First-principles data

We ran r²SCAN on an ordered alloy with In on 1 of 16 Ge sites in Ge in Fd3̄m (Ge₁₅In (F4̄3m), uncharged cell) and found that its average lattice parameter a referred to the host unit cell is 5.742 Å.

We ran r²SCAN on an ordered alloy with Os on 1 of 16 Mo sites in Mo in Im3̄m (neutral Mo₁₅Os supercell, space group Pm-3m) and found that its average lattice parameter a referred to the host unit cell is 3.144 Å.